pristine TiN(100), surface Ti atom (bonded to 5 N, and to N of the adsorbate; 0.1 Å below the adsorbate-free surface's top heavy atom; one of 2 alike) beside intact adsorbed SiH(NMe2)3, coverage 0.86 per nm² by RPBE ΔSCF on r2SCAN+rVV10 geometries (remark: its lab check passed, but had no case like this) → core-level Ti 2p3/2 binding-energy shift (relative to the substrate's own line) -0.01 eV
bare C54-TiSi2(001), surface Ti atom (bonded to 7 Si, and to N of the adsorbate; level with the adsorbate-free surface's top heavy atom) beside intact adsorbed aniline, coverage 0.64 per nm² by r2SCAN ΔSCF on r2SCAN+rVV10 geometries (remark: its lab check passed, but had no case like this; the thin slab distorts; the surface is metastable, as it has a lower form; a bond of the surface opens) → core-level Ti 2p3/2 binding-energy shift (relative to the substrate's own line) 0.57 eV, initial-state part of the Ti 2p3/2 shift (relative to the substrate's own line) 0.89 eV, final-state (screening) part of the Ti 2p3/2 shift (relative to the substrate's own line) -0.32 eV
bare anatase TiO2(101), surface Ti atom (bonded to 5 O, and to Cl of the adsorbate; 0.7 Å below the adsorbate-free surface's top heavy atom; one of 2 alike) beside reacted MoOCl4 (split into Cl3MoO (on O and Ti) and Cl (on Ti)), coverage 0.86 per nm² by PBEsol ΔSCF on r2SCAN+rVV10 geometries (remark: its lab check passed, but had no case like this; other products may be lower; less sure for a transition metal in a compound) → core-level Ti 2p3/2 binding-energy shift (relative to the substrate's own line) -0.18 eV
surface-hydroxylated (0001) α-Al2O3 (areal density of bridging OH = 15.3 nm⁻²), Ti atom (in C9H21O3Ti; bonded to 3 O, and to 3 O of the surface) of the adsorbed product of the step O-H* + Ti(OiPr)4 → O-Ti(OiPr)3* + iPrOH, coverage 0.73 per nm² by PBEsol ΔSCF on r2SCAN+rVV10 geometries (remark: not checked against measurements; the product may have lower forms; less sure for a transition metal in a compound) → core-level Ti 2p3/2 binding-energy shift (relative to Ti bonded to 4 O in gaseous Ti(OiPr)4) -1.04 eV
adsorbate-free (111) surface of CoSi2 with Si/Co/Si as its top three atomic layers, Ti atom (bonded to 4 N, and to Co of the surface) of intact adsorbed Ti(NMe2)4, coverage 0.91 per nm² by r2SCAN ΔSCF on r2SCAN+rVV10 geometries (remark: not checked against measurements; less sure for a transition metal in a compound) → core-level Ti 2p3/2 binding-energy shift (relative to Ti bonded to 4 N in gaseous Ti(NMe2)4, after adding the adsorbate-free surface's work function) 0.03 eV, initial-state part of the Ti 2p3/2 shift (relative to Ti bonded to 4 N in gaseous Ti(NMe2)4, after adding the adsorbate-free surface's work function) 3.17 eV, final-state (screening) part of the Ti 2p3/2 shift (relative to Ti bonded to 4 N in gaseous Ti(NMe2)4, after adding the adsorbate-free surface's work function) -3.14 eV
bare Si(100), with buckled dimers (p(2×2)), Ti atom (bonded to 4 N, and to 2 Si of the surface) of intact adsorbed Ti(NMe2)4, coverage 0.85 per nm² by PBEsol ΔSCF on r2SCAN+rVV10 geometries (remark: not checked against measurements; partly dissociated, with a bond stretched by over 18%; less sure, as electrons probably drifted into a level that the hole pulls down; less sure for a transition metal in a compound) → core-level Ti 2p3/2 binding-energy shift (relative to Ti bonded to 4 N in gaseous Ti(NMe2)4) 0.02 eV
Mo(110) surface with a 1/2 ML (2×1) oxygen overlayer in threefold sites, Ti atom (in Cl3Ti; bonded to 3 Cl, and to 2 O of the surface) of the adsorbed product of the step TiCl4 → TiCl3* + Cl*, coverage 0.89 per nm² by r2SCAN ΔSCF on r2SCAN+rVV10 geometries (remark: not checked against measurements; the product may have lower forms; less sure for a transition metal in a compound) → core-level Ti 2p3/2 binding-energy shift (relative to Ti bonded to 4 Cl in gaseous TiCl4, after adding the adsorbate-free surface's work function) -4.19 eV, initial-state part of the Ti 2p3/2 shift (relative to Ti bonded to 4 Cl in gaseous TiCl4, after adding the adsorbate-free surface's work function) -0.55 eV, final-state (screening) part of the Ti 2p3/2 shift (relative to Ti bonded to 4 Cl in gaseous TiCl4, after adding the adsorbate-free surface's work function) -3.64 eV
gaseous bis(cyclopentadienyl)dimethyltitanium (TiCp2Me2), Ti atom (bonded to 12 C), isolated molecule by r2SCAN ΔSCF on r2SCAN+rVV10 geometries (remark: less sure for a transition metal in a compound) → core-level Ti 2p3/2 binding-energy shift (relative to Ti bonded to 4 Cl in gaseous TiCl4) -3.89 eV, initial-state part of the Ti 2p3/2 shift (relative to Ti bonded to 4 Cl in gaseous TiCl4) -3.17 eV, final-state (screening) part of the Ti 2p3/2 shift (relative to Ti bonded to 4 Cl in gaseous TiCl4) -0.72 eV